Simulation summary

Co$_{2}$PtCu$_{2}$ [No. 166] / SevenNet-0 (machine-learned potential) / cell volume per atom: 12.5 A^3/atom
ordered Zr$_{0.5}$Ti$_{0.5}$Te$_{2}$ [No. 10] / DFT-LDA (remark: doubtful) / density of states N(E) averaged over approximately E$_{F}$ ± 0.2 eV: 0.353 states/eV per atom
B$_{3}$N$_{2}$P [No. 42] / r²SCAN+D3(BJ) / CBM effective mass: 0.44 m_0
GeIn$_{4}$STe$_{6}$ [No. 164], same cell size and shape as GeBi$_{4}$STe$_{6}$ / rev-vdW-DF2 / calculated band gap E$_{g}$: 0.00 eV
RhCo$_{6}$Pt [No. 123] / MACE-MPA-0 (machine-learned potential) / cell volume per atom: 12.1 A^3/atom
Pt$_{2}$Ni$_{3}$In$_{4}$ [No. 156] / r2SCAN meta-GGA / cell volume per atom: 17.5 A^3/atom
Ni$_{3}$AlS$_{4}$ [No. 121] / MACE-MPA-0 (machine-learned potential) / cell volume per atom: 17.0 A^3/atom
MgZrRuRh [No. 111] / r2SCAN meta-GGA / C33: 264.3 GPa / C44: 66.17 GPa / Hill-averaged Poisson ratio: 0.300 / v$_{L}$ (polycrystal): 5.588 km s⁻¹ / polycrystalline shear wave velocity: 2.988 km s⁻¹ / Θ$_{D}$ (elastic): 393.7 K
MgZnSi [No. 194] / r²SCAN+SOC / cell volume per atom: 17.8 A^3/atom
VSi$_{4}$C$_{5}$ [No. 160] / r2SCAN meta-GGA / cell volume per atom: 10.6 A^3/atom
V2Sn3S3Se7 [P3m1], on the lattice of V2Pt3S3Se7 / vdW-DF-C09 / total magnetic moment per atom: 0.16 Bohr magnetons per atom
PtNi$_{2}$Cu$_{2}$Al$_{5}$ [No. 99] / DFT (PBEsol) / lowest ω$_{opt}$(Γ) (< 0 if imaginary): 63.17 cm^-1
VNi$_{2}$Al [No. 123], (001) biaxial strain, ε = -1% / r2SCAN meta-GGA / relative change in the (001) interplanar spacing: 1.493 %
Co$_{2}$Si (dicobalt silicide) [No. 194] / LAK / density of states N(E) averaged over approximately E$_{F}$ ± 0.2 eV: 0.684 states/eV per atom
C2H8Cl2N4Te2Zn [P-1] / r²SCAN+D3(BJ) (remark: doubtful) / CBM effective mass: 2.40 m_0
Pt$_{2}$AuCu$_{2}$Pd$_{3}$ [No. 12], +2.4% uniaxial deformation along [010] / r2SCAN meta-GGA / cell volume per atom: 14.7 A^3/atom